Simulation summary

compound & space group & case & method & result & experimental value \\
\hline
rhombohedral CsGeI$_{3}$ & - & (11$\bar{2}$0) in-plane biaxial strain of -1% & optB86b-vdW & direction-averaged hole mass m$_{h}$ (harmonic mean) 0.141 m_0 & - \\
NiAl & R$\bar{3}$m, No. 166 & initially CuPt-type & PBE & lattice constant a 2.731 angstrom; cell parameter along the c axis 11.71 angstrom; mass per unit volume 5.644 g/cm^3; nearest-neighbor distance averaged over all atoms 2.509 angstrom; minimum nearest-neighbour distance for Ni 2.509 angstrom & NiAl (Pm-3m): density 5850 kg/m³ \\